Simulation summary

formula, space group, system, method, remark, smallest-magnitude principal value of the ¹⁷⁷Hf hyperfine tensor [MHz], principal component of A(¹⁷⁷Hf) with the second-largest magnitude [MHz], hafnium-177 hyperfine interaction tensor eigenvalue farthest from zero [MHz]
HfO₂, "Pca2₁, #29", "interstitial hydrogen atom next to an aluminum dopant on a hafnium site (Hᵢ–Al_Hf), charge +1, spin 1/2, about C1 symmetry, nucleus: Hf with 7 O at 2.05 to 2.26 Å, 2.13 Å from the atom with the most spin", HSE06, "a lower, rearranged state exists; the electron may be partly the host's own; the isotropic part lacks core polarization", -13.0, -13.5, -14.4